First-principles data

| compound | space group | system | method | surface energy σ [J/m²] |
|---|---|---|---|---|
| tetragonal MgRuSn4(100) surface | I4/mcm, no. 140 | - | r²SCAN+rVV10 | 0.98 |
| monoclinic Ti4CO5(001) surface | C2/m, no. 12 | - | r²SCAN | 0.86 |
| orthorhombic Pd6Au5Ge(012) surface | Immm, no. 71 | - | r²SCAN | 1.32 |
| cubic MgPdTe(310) surface | F-43m, no. 216 | - | r²SCAN | 0.72 |
| A15 Nb3Pt(221) surface | Pm-3n, no. 223 | - | r²SCAN | 2.65 |
| Na3OCl | Pm-3m | (210) surface | r²SCAN | 0.59 |
| monoclinic V2Cr2C3(31-1) surface | C2/m, no. 12 | - | r²SCAN | 1.73 |
| tetragonal BaCaTe4(100) surface | I422, no. 97 | - | r²SCAN | 0.35 |